Calculated properties

- NpCl3 (No. 176), uniaxial strain ∥ [0001]: +1.5%, transverse dimensions constant: AM05+U computed Eg 3.27 eV